First-principles data

## argon at the coincidence-lattice interface between the (110) face of Mo and the (001) face of TiN, area per solute 0.84 nm², supercell with 12:10 surface cells, rotation angle 26.2°, in-plane strains in TiN of -1.9% and -4.1%
DFT-PBEsol results
remark: the same calculation in r2SCAN missed its lab check; an idealized interface, with no sites tried inside the TiN; the fracture surfaces are metastable
change in ideal work of separation per segregant atom, Rice-Wang thermodynamic model, segregant on the TiN fracture surface (negative if embrittling): -4.83 eV